Computed values

Compound; Space group; Case; Method; Remark; Result
ordered Mg0.5Zn0.5Cu; P4/mmm; -; HISS+SOC; doubtful; average Fermi velocity 14.02 10⁵ m/s
B2 PdMn; Pm-3m; strained +3.6% in shear between [110] and [001]; r²SCAN; "not the ground state; doubtful"; average Fermi velocity 5.529 10⁵ m/s
GaCuMgSr; R3m; -; r2SCAN+SOC; doubtful; average Fermi velocity 5.408 10⁵ m/s
Ga2RhRu; Fm-3m; -; HISS; doubtful; average Fermi velocity 12.09 10⁵ m/s
CuBa; R-3m; -; MS1; doubtful; average Fermi velocity 3.634 10⁵ m/s
CdAu2Ce; Fm-3m; -; GGA-PBEsol; doubtful; "average Fermi velocity 2.058 10⁵ m/s; maximum atom-resolved spin moment 0.345 Bohr magnetons"
hcp cobalt; -; uniaxial strain ∥ [1-100]: +2%, transverse dimensions constant; r²SCAN; doubtful; average Fermi velocity 3.574 10⁵ m/s
TiCuZnCd; Pmmm; -; GGA-PBEsol; doubtful; average Fermi velocity 3.197 10⁵ m/s
ZnNbPt2; P4/mmm; -; HSE; doubtful; average Fermi velocity 8.086 10⁵ m/s
Sn3C; R-3m; -; GGA-PBEsol; doubtful; average Fermi velocity 9.767 10⁵ m/s
Ga2Zr; P6/mmm; strained +1.5% in shear between [0001] and [11-20]; r²SCAN; doubtful; average Fermi velocity 4.808 10⁵ m/s
PdV; P4/nmm; lattice fixed to that of TaPd; GGA-PBEsol; doubtful; average Fermi velocity 2.228 10⁵ m/s
Ca2PdRh; Fm-3m; on the lattice of Ca2PdAu; HSE; doubtful; average Fermi velocity 8.235 10⁵ m/s
AgSnSb2; Cmmm; -; mBEEF; -; average Fermi velocity 8.808 10⁵ m/s
ordered Hf0.5Ti0.5Ru; Fm-3m; under biaxial strain of +1.2% in the (001) plane; mBEEF; doubtful; average Fermi velocity 5.306 10⁵ m/s
AgCa3; P-6m2; -; r²SCAN; doubtful; average Fermi velocity 3.790 10⁵ m/s
SnMg; P-6m2; -; PBEsol+SOC; doubtful; average Fermi velocity 11.68 10⁵ m/s
CaMg3; Pm-3m; -; rMS-RPBEl; doubtful; average Fermi velocity 7.799 10⁵ m/s
Au2RhSc; P4/mmm; -; GGA-PBEsol; doubtful; average Fermi velocity 4.202 10⁵ m/s
SrCaAg2; P4/mmm; -; optB88-vdW; doubtful: the k-mesh, or the interpolation on it, may be too coarse; average Fermi velocity 5.098 10⁵ m/s
LaAl2Sb; P4/mmm; -; r2SCAN+SOC; doubtful; average Fermi velocity 6.376 10⁵ m/s
Pd2InAl; Fm-3m; -; DFT-LDA; doubtful; average Fermi velocity 10.93 10⁵ m/s
Cu3Ir; P-6m2; -; r²SCAN; doubtful; average Fermi velocity 5.257 10⁵ m/s
CuMgSr2; P4mm; lattice fixed to that of Sr2MgAg; r2SCAN+SOC; doubtful; average Fermi velocity 4.911 10⁵ m/s